Within DFT-r2SCAN, CeThO4 (P4/nmm) (substrate: SrTiO3(001)) is found to have a strain at the best simple match to SrTiO3(001) of 0.0 %, a strain at the best match to SrTiO3(001) that keeps its symmetry of 0.0 %, a strain at the best simple match to SrTiO3(001) that keeps its symmetry of 0.0 % and a smallest cell that fits SrTiO3(001) within 2% of 15 Å².